NbVRu2(110) surface in P4/mmm, 6.2 Å slab; r2SCAN; work function Φ 4.66 eV
ZrNiGe(010) surface in Pnma, 5.8 Å slab; r2SCAN; work function Φ 4.30 eV
Sr6RhSb2, (10-10)-oriented slab, with a thickness of about 8 Å, orientation given in the ordered crystal's own axes; HISS+SOC; work function Φ 2.58 eV
BaSrPtSi, (11-20)-oriented slab, ~11 Å thick, indexed on the ordered crystal's axes, outermost Ba replaced by K; r2SCAN; work function Φ 2.54 eV
Ag2In3(100) surface in P4/mbm, 3.7 Å slab; PBEsol (remark: doubtful); work function Φ 3.95 eV
Mg2Pd(100) surface in I4/mcm, 6.3 Å slab; r²SCAN+SOC; work function Φ 3.36 eV
Sc5Ag4Zn(101) surface in P4/mmm, 9.9 Å slab; PBEsol; work function Φ 3.60 eV
Au3InAl(001) surface in P21/m, 16.1 Å slab; r²SCAN-L; work function Φ 4.00 eV
TiPdGe(11-20) surface in P-6m2, 10.6 Å slab; r²SCAN+rVV10; work function Φ 4.47 eV
Ni3Sn-type La3Al(0001) surface, 13.4 Å slab; r²SCAN+SOC; work function Φ 3.15 eV
Ca5Au4In(101) surface in P4/mmm, 10.5 Å slab; LDA; work function Φ 3.61 eV
PdPS(001) surface in P213, 14.5 Å slab; LDA; work function Φ 5.44 eV
WMoGe2Si2(010) surface in Amm2, 4.6 Å slab; LDA; work function Φ 4.66 eV
Ta3B2, (101) film, about 9 Å thick; HSE06; work function Φ 3.88 eV
Ru2CuAl6(100) surface in C2/m, 16.7 Å slab; BLYP; work function Φ 3.58 eV
Pt5Cu4(100) surface in I4/mmm, 4.0 Å slab; r²SCAN+SOC; work function Φ 4.87 eV